Simulation summary

| compound | case | theory | remark | initial-state Zn 1s core-level binding energy shift relative to the Zn average in the defect-free film [eV] | Zn 1s binding energy shift in the initial-state approximation, relative to the same atom without the defect [eV] |
|---|---|---|---|---|---|
| a-InGaZnO4 cooled at a rate of 3 × 10¹² K/s | Zn atom (bonded to 4 O; 2.46 Å from the defect) at interstitial H (charge -1; as a hydroxyl; nearest metals Zn at 2.3 Å, Zn at 2.5 Å, In at 2.6 Å, In at 2.6 Å and Ga at 3.0 Å) | r2SCAN meta-GGA | not checked against measurements; a learned potential made the glass; it may ionize in a larger cell; metals trap two of the electrons, and in HSE06 such forms are almost never as stable as charge +1; without the cell's charged background, about 0.2 eV higher per unit of positive charge; with the core hole its sign may differ | -0.20 | -0.12 |